DFT results

trigonal Cs2La2SSe3 [#156] / PBEsol+D3(BJ) / hole conductivity effective mass (directional harmonic mean) 0.851 mₑ